DFT results

Compound  Symmetry  Functional  Interband imaginary permittivity ε″ at 3 eV  Interband imaginary permittivity ε″ at 5 eV
La<sub>5</sub>RuGa<sub>2</sub>  #55  r²SCAN  12  7.0